KCd4AsP2 in R-3m, rhombohedral / r²SCAN+rVV10 / density-of-states mass of conduction electrons 0.065 m₀ / effective density of states at the conduction band edge at 300 K 4.1e+17 per cm³ / splitting between the lowest and second-lowest conduction bands 0.68 eV / effective mass of holes 0.49 m₀ / m*_DOS,h 0.97 m₀ / effective DOS Nv (T = 300 K) 2.4e+19 per cm³
NaTl2YF6 in C2/m, monoclinic / DFT (r2SCAN) / density-of-states mass of conduction electrons 0.56 m₀ / effective density of states at the conduction band edge at 300 K 1e+19 per cm³ / splitting between the lowest and second-lowest conduction bands 1.19 eV / effective mass of holes 2.4 m₀ / m*_DOS,h 9.2 m₀ / effective DOS Nv (T = 300 K) 7e+20 per cm³
NaBaUO4 in I4mm, tetragonal / r²SCAN+U / density-of-states mass of conduction electrons 7.5 m₀ / effective density of states at the conduction band edge at 300 K 5.1e+20 per cm³ / separation between the lowest conduction band and the next one of the same spin 0.00 eV / m*_DOS,h 31 m₀ / effective DOS Nv (T = 300 K) 4.3e+21 per cm³ / separation of the two highest valence bands in the VBM spin channel 1.27 eV
bismuth tungstate in Aea2, orthorhombic / DFT (r2SCAN) / density-of-states mass of conduction electrons 3.2 m₀ / effective density of states at the conduction band edge at 300 K 1.5e+20 per cm³ / splitting between the lowest and second-lowest conduction bands 0.86 eV / effective mass of holes 3.7 m₀ / m*_DOS,h 4.5 m₀ / effective DOS Nv (T = 300 K) 2.4e+20 per cm³
AgPd2F6 in C2/m, monoclinic / DFT (r2SCAN) / density-of-states mass of conduction electrons 0.87 m₀ / effective density of states at the conduction band edge at 300 K 2e+19 per cm³ / separation between the lowest conduction band and the next one of the same spin 1.23 eV / spin splitting between the conduction band edges 1.25 eV / effective mass of holes 3.3 m₀ / m*_DOS,h 2.4 m₀
CsNaHg2F8 in P-1, triclinic / DFT (r2SCAN) / density-of-states mass of conduction electrons 17 m₀ / effective density of states at the conduction band edge at 300 K 1.8e+21 per cm³ / separation between the lowest conduction band and the next one of the same spin 2.97 eV / effective mass of holes 20 m₀ / m*_DOS,h 19 m₀ / effective DOS Nv (T = 300 K) 2.1e+21 per cm³
Na3LiNp2O6 in P-1 / DFT (r2SCAN) / density-of-states mass of conduction electrons 17 m₀ / effective density of states at the conduction band edge at 300 K 1.8e+21 per cm³ / separation between the lowest conduction band and the next one of the same spin 0.00 eV / effective mass of holes 31 m₀ / m*_DOS,h 20 m₀ / effective DOS Nv (T = 300 K) 2.3e+21 per cm³
K2La2IrO7 in R-3c, rhombohedral / DFT (r2SCAN) / density-of-states mass of conduction electrons 11 m₀ / effective density of states at the conduction band edge at 300 K 9.2e+20 per cm³ / separation between the lowest conduction band and the next one of the same spin 0.00 eV / effective mass of holes 8.7 m₀ / m*_DOS,h 12 m₀ / effective DOS Nv (T = 300 K) 1e+21 per cm³
Na3OsO4 in P2/c, monoclinic / DFT (r2SCAN) / density-of-states mass of conduction electrons 13 m₀ / effective density of states at the conduction band edge at 300 K 1.1e+21 per cm³ / separation between the lowest conduction band and the next one of the same spin 0.00 eV / effective mass of holes 7.1 m₀ / m*_DOS,h 16 m₀ / effective DOS Nv (T = 300 K) 1.6e+21 per cm³
LiMgGaF6 in P42nm, tetragonal / DFT (r2SCAN) / density-of-states mass of conduction electrons 0.62 m₀ / effective density of states at the conduction band edge at 300 K 1.2e+19 per cm³ / splitting between the lowest and second-lowest conduction bands 1.38 eV / effective mass of holes 3.6 m₀ / m*_DOS,h 3.3 m₀ / effective DOS Nv (T = 300 K) 1.5e+20 per cm³
Lu2SnAt2 in R-3m / r²SCAN+rVV10 / density-of-states mass of conduction electrons 2.2 m₀ / effective density of states at the conduction band edge at 300 K 8.3e+19 per cm³ / splitting between the lowest and second-lowest conduction bands 1.80 eV / effective mass of holes 0.61 m₀ / m*_DOS,h 1.4 m₀ / effective DOS Nv (T = 300 K) 4e+19 per cm³
C8H9BO5 in P-1, triclinic / r²SCAN+rVV10 / density-of-states mass of conduction electrons 5.7 m₀ / effective density of states at the conduction band edge at 300 K 3.4e+20 per cm³ / splitting between the lowest and second-lowest conduction bands 0.04 eV / effective mass of holes 3.3 m₀ / m*_DOS,h 5.3 m₀ / effective DOS Nv (T = 300 K) 3e+20 per cm³
BaPoO3 in P21/m, monoclinic / DFT (r2SCAN) / density-of-states mass of conduction electrons 2.5 m₀ / effective density of states at the conduction band edge at 300 K 9.9e+19 per cm³ / splitting between the lowest and second-lowest conduction bands 1.16 eV / effective mass of holes 0.40 m₀ / m*_DOS,h 2.0 m₀ / effective DOS Nv (T = 300 K) 6.8e+19 per cm³
NaCoSeS in R3m, rhombohedral / DFT (r2SCAN) / density-of-states mass of conduction electrons 1.7 m₀ / effective density of states at the conduction band edge at 300 K 5.6e+19 per cm³ / splitting between the lowest and second-lowest conduction bands 1.10 eV / effective mass of holes 4.6 m₀ / m*_DOS,h 9.9 m₀ / effective DOS Nv (T = 300 K) 7.9e+20 per cm³
Co(SO4)2 in C2/m, monoclinic / r²SCAN+U+rVV10 / density-of-states mass of conduction electrons 11 m₀ / effective density of states at the conduction band edge at 300 K 9.2e+20 per cm³ / separation between the lowest conduction band and the next one of the same spin 0.32 eV / effective mass of holes 12 m₀ / m*_DOS,h 10 m₀ / effective DOS Nv (T = 300 K) 8.5e+20 per cm³
LaOsO5 in C2/c, monoclinic / DFT (r2SCAN) / density-of-states mass of conduction electrons 4.6 m₀ / effective density of states at the conduction band edge at 300 K 2.4e+20 per cm³ / separation between the lowest conduction band and the next one of the same spin 0.03 eV / effective mass of holes 1.4 m₀ / m*_DOS,h 5.1 m₀ / effective DOS Nv (T = 300 K) 2.9e+20 per cm³
C25H20Cl4O8S4Si in I-4 / r²SCAN+rVV10 / density-of-states mass of conduction electrons 8.5 m₀ / effective density of states at the conduction band edge at 300 K 6.2e+20 per cm³ / splitting between the lowest and second-lowest conduction bands 0.51 eV / effective mass of holes 14 m₀ / m*_DOS,h 11 m₀ / effective DOS Nv (T = 300 K) 9.1e+20 per cm³
Lu4Hf3O12 in P-1 / DFT (r2SCAN) / density-of-states mass of conduction electrons 1.3 m₀ / effective density of states at the conduction band edge at 300 K 3.8e+19 per cm³ / splitting between the lowest and second-lowest conduction bands 0.19 eV / effective mass of holes 12 m₀ / m*_DOS,h 11 m₀ / effective DOS Nv (T = 300 K) 9.7e+20 per cm³
EuBrCl in Pnma, orthorhombic / r²SCAN+rVV10 / density-of-states mass of conduction electrons 0.38 m₀ / effective density of states at the conduction band edge at 300 K 5.9e+18 per cm³ / separation between the lowest conduction band and the next one of the same spin 0.54 eV / spin splitting between the conduction band edges 0.47 eV / m*_DOS,h 46 m₀ / effective DOS Nv (T = 300 K) 7.9e+21 per cm³
RbKNaBr3 in P21/m / r²SCAN+rVV10 / density-of-states mass of conduction electrons 0.38 m₀ / effective density of states at the conduction band edge at 300 K 5.9e+18 per cm³ / splitting between the lowest and second-lowest conduction bands 1.04 eV / effective mass of holes 1.6 m₀ / m*_DOS,h 6.8 m₀ / effective DOS Nv (T = 300 K) 4.5e+20 per cm³
RbLiP2O6 in Fdd2 / DFT (r2SCAN) / density-of-states mass of conduction electrons 0.53 m₀ / effective density of states at the conduction band edge at 300 K 9.7e+18 per cm³ / splitting between the lowest and second-lowest conduction bands 1.38 eV / effective mass of holes 25 m₀ / m*_DOS,h 9.7 m₀ / effective DOS Nv (T = 300 K) 7.6e+20 per cm³
BaGaSbO5 in C2/c, monoclinic / DFT (r2SCAN) / density-of-states mass of conduction electrons 0.34 m₀ / effective density of states at the conduction band edge at 300 K 5e+18 per cm³ / splitting between the lowest and second-lowest conduction bands 2.92 eV / effective mass of holes 3.6 m₀ / m*_DOS,h 6.1 m₀ / effective DOS Nv (T = 300 K) 3.8e+20 per cm³
Pa3UN7 in Cmcm, orthorhombic / DFT (r2SCAN) / density-of-states mass of conduction electrons 13 m₀ / effective density of states at the conduction band edge at 300 K 1.2e+21 per cm³ / splitting between the lowest and second-lowest conduction bands 0.00 eV / effective mass of holes 1.8 m₀ / m*_DOS,h 2.7 m₀ / effective DOS Nv (T = 300 K) 1.1e+20 per cm³
Ra3Y2Cu2PtO10 in C2/m, monoclinic / DFT (r2SCAN) / density-of-states mass of conduction electrons 24 m₀ / effective density of states at the conduction band edge at 300 K 3e+21 per cm³ / separation between the lowest conduction band and the next one of the same spin 1.25 eV / effective mass of holes 4.9 m₀ / m*_DOS,h 4.4 m₀ / effective DOS Nv (T = 300 K) 2.3e+20 per cm³
In2CrZr2S6 in C2/m, monoclinic / DFT (r2SCAN) / density-of-states mass of conduction electrons 2.1 m₀ / effective density of states at the conduction band edge at 300 K 7.6e+19 per cm³ / separation between the lowest conduction band and the next one of the same spin 0.03 eV / effective mass of holes 1.4 m₀ / m*_DOS,h 1.9 m₀ / effective DOS Nv (T = 300 K) 6.5e+19 per cm³
Na2Sr3US6 in C2/m, monoclinic / r²SCAN+rVV10 / density-of-states mass of conduction electrons 9.2 m₀ / effective density of states at the conduction band edge at 300 K 7e+20 per cm³ / separation between the lowest conduction band and the next one of the same spin 0.02 eV / effective mass of holes 16 m₀ / m*_DOS,h 9.6 m₀ / effective DOS Nv (T = 300 K) 7.5e+20 per cm³
Cu3TaNbO8 in P1, triclinic / DFT (r2SCAN) / density-of-states mass of conduction electrons 4.8 m₀ / effective density of states at the conduction band edge at 300 K 2.6e+20 per cm³ / separation between the lowest conduction band and the next one of the same spin 0.19 eV / effective mass of holes 6.1 m₀ / m*_DOS,h 9.2 m₀ / effective DOS Nv (T = 300 K) 7e+20 per cm³
RbK3Tl4Br8 in R-3m, rhombohedral / r²SCAN+rVV10 / density-of-states mass of conduction electrons 0.45 m₀ / effective density of states at the conduction band edge at 300 K 7.6e+18 per cm³ / splitting between the lowest and second-lowest conduction bands 0.51 eV / effective mass of holes 2.4 m₀ / m*_DOS,h 2.6 m₀ / effective DOS Nv (T = 300 K) 1e+20 per cm³
Rb2Sc2ZrTe6 in C2/m, monoclinic / r²SCAN+rVV10 / density-of-states mass of conduction electrons 2.1 m₀ / effective density of states at the conduction band edge at 300 K 7.5e+19 per cm³ / splitting between the lowest and second-lowest conduction bands 0.12 eV / effective mass of holes 0.36 m₀ / m*_DOS,h 0.99 m₀ / effective DOS Nv (T = 300 K) 2.5e+19 per cm³
formic acid (CH2O2) / r²SCAN+rVV10 / density-of-states mass of conduction electrons 3.0 m₀ / effective density of states at the conduction band edge at 300 K 1.3e+20 per cm³ / splitting between the lowest and second-lowest conduction bands 0.00 eV / effective mass of holes 6.8 m₀ / m*_DOS,h 13 m₀ / effective DOS Nv (T = 300 K) 1.1e+21 per cm³
AgFeCr2O8 in P-3m1, trigonal / r²SCAN+U / density-of-states mass of conduction electrons 2.4 m₀ / effective density of states at the conduction band edge at 300 K 9.3e+19 per cm³ / separation between the lowest conduction band and the next one of the same spin 0.00 eV / spin splitting between the conduction band edges 0.73 eV / effective mass of holes 13 m₀ / m*_DOS,h 24 m₀
CsRb2BAs2 in C2/c, monoclinic / r²SCAN+rVV10 / density-of-states mass of conduction electrons 0.48 m₀ / effective density of states at the conduction band edge at 300 K 8.3e+18 per cm³ / splitting between the lowest and second-lowest conduction bands 0.83 eV / effective mass of holes 1.8 m₀ / m*_DOS,h 2.6 m₀ / effective DOS Nv (T = 300 K) 1.1e+20 per cm³